DFT results

compound  symmetry  theory  result
potassium samarium molybdenum oxide KSmMo2O8  I-4, #82  at 0 K, r²SCAN  max. clamped EO coefficient rij 2.85 pm/V; largest clamped electro-optic figure of merit n³r/ε with ε along the field 1.84 pm/V; constant-strain EO figure of merit n³r in the most favorable direction 20.9 pm/V
strontium calcium tungsten oxide SrCaW2O8  I-4, #82  at 0 K, r²SCAN  max. clamped EO coefficient rij 0.24 pm/V; largest clamped electro-optic figure of merit n³r/ε with ε along the field 0.15 pm/V; constant-strain EO figure of merit n³r in the most favorable direction 1.53 pm/V
rubidium copper tantalum telluride RbCu2TaTe4  Ama2, #40  at 0 K, r²SCAN+rVV10  max. clamped EO coefficient rij 1.68 pm/V; largest n³r at constant strain 29.5 pm/V; maximum clamped electro-optic figure of merit n³r/ε (ε along the field) 3.44 pm/V
B3 AlAs  -  at 0 K, r²SCAN  max. clamped EO coefficient rij 1.11 pm/V; largest clamped electro-optic figure of merit n³r/ε with ε along the field 2.55 pm/V; constant-strain EO figure of merit n³r in the most favorable direction 26.0 pm/V
mercury cadmium telluride HgCd4Te5  I-4, #82  at 0 K, r²SCAN  max. clamped EO coefficient rij 10.02 pm/V; constant-strain EO figure of merit n³r in the most favorable direction 247.5 pm/V; largest clamped electro-optic figure of merit n³r/ε with ε along the field 19.52 pm/V
stannite Cu2CdSiTe4  I-42m, #121  at 0 K, r²SCAN+rVV10  max. clamped EO coefficient rij 7.31 pm/V; constant-strain EO figure of merit n³r in the most favorable direction 257.3 pm/V; largest clamped electro-optic figure of merit n³r/ε with ε along the field 20.58 pm/V
monoclinic Ga2S3  -  at 0 K, r²SCAN  max. clamped EO coefficient rij 4.33 pm/V; largest clamped electro-optic figure of merit n³r/ε with ε along the field 5.03 pm/V; constant-strain EO figure of merit n³r in the most favorable direction 56.2 pm/V
strontium cadmium arsenide Sr2CdAs2  Cmc2_1, #36  at 0 K, r²SCAN  max. clamped EO coefficient rij 1.12 pm/V; largest clamped electro-optic figure of merit n³r/ε with ε along the field 1.81 pm/V; constant-strain EO figure of merit n³r in the most favorable direction 28.7 pm/V
SrSmAlO4  I4mm  at 0 K, r²SCAN  max. clamped EO coefficient rij 4.40 pm/V; largest clamped electro-optic figure of merit n³r/ε with ε along the field 2.07 pm/V; constant-strain EO figure of merit n³r in the most favorable direction 35.0 pm/V
NdBr2Cl  Pm, #6  at 0 K, r²SCAN+rVV10  max. clamped EO coefficient rij 0.91 pm/V; constant-strain EO figure of merit n³r in the most favorable direction 7.5 pm/V; maximum clamped electro-optic figure of merit n³r/ε (ε along the field) 0.93 pm/V
Zn2Si2As3P  C2, #5  at 0 K, r²SCAN+rVV10  max. clamped EO coefficient rij 2.82 pm/V; constant-strain EO figure of merit n³r in the most favorable direction 96.8 pm/V; largest clamped electro-optic figure of merit n³r/ε with ε along the field 7.95 pm/V
Cd4TeSe3  P-43m, #215  at 0 K, r²SCAN+rVV10  max. clamped EO coefficient rij 4.80 pm/V; constant-strain EO figure of merit n³r in the most favorable direction 86.3 pm/V; largest clamped electro-optic figure of merit n³r/ε with ε along the field 8.47 pm/V
chalcopyrite MgSiAs2  -  at 0 K, r²SCAN+rVV10  max. clamped EO coefficient rij 3.07 pm/V; constant-strain EO figure of merit n³r in the most favorable direction 78.2 pm/V; largest clamped electro-optic figure of merit n³r/ε with ε along the field 7.27 pm/V
cadmium zinc telluride Cd4ZnTe5  R3m, #160  at 0 K, r²SCAN  max. clamped EO coefficient rij 6.93 pm/V; maximum clamped electro-optic figure of merit n³r/ε (ε along the field) 13.71 pm/V; largest n³r at constant strain 147.1 pm/V
magnesium cadmium zinc telluride Mg2CdZn2Te5  I-4m2, #119  at 0 K, r²SCAN  max. clamped EO coefficient rij 3.93 pm/V; largest clamped electro-optic figure of merit n³r/ε with ε along the field 7.04 pm/V; constant-strain EO figure of merit n³r in the most favorable direction 64.9 pm/V
tin vanadium oxide SnV4O12  C2, #5  at 0 K, r²SCAN+rVV10  max. clamped EO coefficient rij 3.63 pm/V; constant-strain EO figure of merit n³r in the most favorable direction 28.8 pm/V; largest clamped electro-optic figure of merit n³r/ε with ε along the field 3.23 pm/V
Nd3AgSiS7  P6_3, #173  at 0 K, r²SCAN  max. clamped EO coefficient rij 1.16 pm/V; maximum clamped electro-optic figure of merit n³r/ε (ε along the field) 1.32 pm/V; largest n³r at constant strain 19.9 pm/V
Y3CuSiSe7  P6_3, #173  at 0 K, r²SCAN  max. clamped EO coefficient rij 0.93 pm/V; maximum clamped electro-optic figure of merit n³r/ε (ε along the field) 1.24 pm/V; largest n³r at constant strain 21.5 pm/V
lead titanium oxide Pb15TiO17  Pmm2, #25  at 0 K, r²SCAN+rVV10  max. clamped EO coefficient rij 1.19 pm/V; largest n³r at constant strain 17.4 pm/V; maximum clamped electro-optic figure of merit n³r/ε (ε along the field) 1.44 pm/V
CdAsP  Pna2_1, #33  at 0 K, r²SCAN  max. clamped EO coefficient rij 2.75 pm/V; maximum clamped electro-optic figure of merit n³r/ε (ε along the field) 7.11 pm/V; largest n³r at constant strain 86.0 pm/V
BaGa2SiSe6  P1  at 0 K, r²SCAN  max. clamped EO coefficient rij 5.28 pm/V; largest clamped electro-optic figure of merit n³r/ε with ε along the field 6.35 pm/V; constant-strain EO figure of merit n³r in the most favorable direction 77.5 pm/V